DFT results

GFN1-xTB (tight binding) run on ZnCu2Br4 (No. 111), 4.5 GPa (remark: doubtful: it relaxed to a cell whose proportions differ from the given one's by over 8%) finished: lowest optical-branch frequency at the BZ center (negative for an imaginary mode) = 46.92 cm⁻¹